Computed values

| Compound | Space group | System | Functional | Result |
|---|---|---|---|---|
| ordered Mg0.5Zn0.5Te | P-4m2 | under biaxial strain of -2.25% in the (001) plane, other dimensions fixed | DFT (PBEsol) | strain energy per atom 9.247 meV/atom; average in-plane normal stress (+ tensile, − compressive) -2.264 GPa |
| BiN2F5 | Immm | [010]–[100] shear strain: +1.2% | PET-OMAD-S+D3(BJ) (machine-learned potential) | strain energy per atom 0.059 meV/atom; τ_shear 0.052 GPa |
| Re4S4Te3Se | R3m | -0.5% (0001) biaxial strain | DFT (r2SCAN) | strain energy per atom 0.608 meV/atom; average in-plane normal stress (+ tensile, − compressive) -0.933 GPa |
| ordered Ga0.5Al0.5P | P3m1 | [1-100]–[0001] shear strain: +2.4% | DFT (r2SCAN) | strain energy per atom 1.602 meV/atom; τ_shear 1.050 GPa |
| BiSbIn2O6 | Pmn2_1 | under uniaxial strain of +1% in the [001] direction | DFT (PBEsol) | strain energy per atom 0.557 meV/atom; axial stress under uniaxial loading (tensile positive) 1.329 GPa |
| fluorite-type lutetium dihydride | - | [001]–[110] shear strain: +4.5% | PET-OMat-S (machine-learned potential) | strain energy per atom 5.573 meV/atom; τ_shear 3.770 GPa |
| LiTaIrAl | F-43m | +4.5% (001) biaxial strain | r2SCAN+D3(BJ) | strain energy per atom 49.26 meV/atom; average in-plane normal stress (+ tensile, − compressive) 11.98 GPa |
| RbK2ReO4 | I-4 | +0.8% (001) biaxial strain | SevenNet-0 (machine-learned potential) | strain energy per atom 0.396 meV/atom; average in-plane normal stress (+ tensile, − compressive) 0.379 GPa |
| ordered MgS0.5Se0.5 | I-42d | -2% (001) biaxial strain | DFT (PBEsol) | strain energy per atom 2.878 meV/atom; average in-plane normal stress (+ tensile, − compressive) -0.968 GPa |
| MgCdSeS | Pmm2 | -0.75% (001) biaxial strain | DFT (PBEsol) | strain energy per atom 1.118 meV/atom; average in-plane normal stress (+ tensile, − compressive) -1.074 GPa |
| beta-zirconium molybdate | - | -2.4% strain along [010], no Poisson relaxation | DFT (r2SCAN) | strain energy per atom 2.965 meV/atom; axial stress under uniaxial loading (tensile positive) -3.112 GPa |
| ZrSn2S2Se4 | P3m1 | under uniaxial strain of -1.2% in the [0001] direction | MACE-MPA-0+D3(BJ) (machine-learned potential) | strain energy per atom 0.363 meV/atom; axial stress under uniaxial loading (tensile positive) -0.406 GPa |
| cadmium diarsenide | I4_122 | -3% (110) biaxial strain | optPBE-vdW | strain energy per atom 14.64 meV/atom; average in-plane normal stress (+ tensile, − compressive) -2.980 GPa |
| CdInPSe | R3m | under uniaxial strain of -4.5% in the [0001] direction | PET-OMAD-S (machine-learned potential) | strain energy per atom 14.18 meV/atom; axial stress under uniaxial loading (tensile positive) -3.666 GPa |
| half-Heusler HfPtGe | - | under uniaxial strain of +3.6% in the [001] direction | DFT (r2SCAN) | strain energy per atom 9.586 meV/atom; axial stress under uniaxial loading (tensile positive) 4.412 GPa |
| Ga2Al3PSb4 | R3m | [0001]–[11-20] shear strain: +3% | MACE-MPA-0 (machine-learned potential) | strain energy per atom 1.826 meV/atom; τ_shear 0.703 GPa |
| Cu2InGaTe4 | I-42m | +1% (001) biaxial strain | DFT (LDA) | strain energy per atom 1.073 meV/atom; average in-plane normal stress (+ tensile, − compressive) 0.606 GPa |
| β-Y2Si2O7 | C2/m | +1.5% biaxial strain in the (100) plane | DFT (r2SCAN) | strain energy per atom 3.677 meV/atom; average in-plane normal stress (+ tensile, − compressive) 3.011 GPa |
| Zn3Cd2In2S8 | F222 | -2.4% (001) biaxial strain | DFT (LDA) | strain energy per atom 6.098 meV/atom; average in-plane normal stress (+ tensile, − compressive) -1.911 GPa |
| Ra2SrCaBr8 | C2/m | under uniaxial strain of +3% in the [010] direction | MS-PBEl | strain energy per atom 1.046 meV/atom; axial stress under uniaxial loading (tensile positive) 0.354 GPa |
| trigonal GST-147 | - | under uniaxial strain of +1.5% in the [11-20] direction | rVV10 | strain energy per atom 1.198 meV/atom; axial stress under uniaxial loading (tensile positive) 0.768 GPa |
| NiAgCu3 | Imm2 | -1.5% biaxial strain in the (001) plane | EAM (force field) | strain energy per atom 2.142 meV/atom; average in-plane normal stress (+ tensile, − compressive) -1.708 GPa |
| Al6N5P | P31m | under biaxial strain of +2.4% in the (0001) plane, other dimensions fixed | PET-OMAD-S (machine-learned potential) | strain energy per atom 16.97 meV/atom; average in-plane normal stress (+ tensile, − compressive) 9.248 GPa |
| LiScC | F-43m | -1% uniaxial strain along [111] | SCAN | strain energy per atom 0.567 meV/atom; axial stress under uniaxial loading (tensile positive) -1.349 GPa |